the NbW₄Mo₅ (101) surface (space group P4/mmm) (9.3 Å film) was studied in r²SCAN, where its surface energy equals 3.7 J/m2.

The (100) surface of Cd6S5Te (space group C2) (12.6 Å film) was studied in PET-MAD-S 1.6 (machine-learned potential), where its surface energy equals 0.5 J/m2.

Within HISS+SOC, the Mg₃Y₃Pt₂Al (101̄0) surface (space group P6̄2m) (6.4 Å film) (remark: doubtful: it includes the strain energy of another functional's geometry) is found to have a surface energy of 1.3 J/m2.

Within GGA-PBEsol, the (110) surface of NbAu4 (space group I4/m) (13.5 Å film) is found to have a surface energy of 1.3 J/m2.

Within r²SCAN, the Ti₃Fe₂Pd (110) surface (space group P4/mmm) (10.1 Å film) is found to have a surface energy of 2.3 J/m2.

the Ta₃C₂ (112̄0) surface (space group R3̄m) (7.8 Å film) was studied in GGA-PBEsol, where its surface energy equals 3.8 J/m2.

the MgZr₂Mo (110) surface (space group P4/mmm) (4.8 Å film) was studied in PET-MAD-S 1.6 (machine-learned potential), where its surface energy equals 1.6 J/m2.

Within PET-OMat-S (machine-learned potential), the Zr₃Nb₂N₅ (100) surface (space group C2/m) (4.6 Å film) is found to have a surface energy of 2.2 J/m2.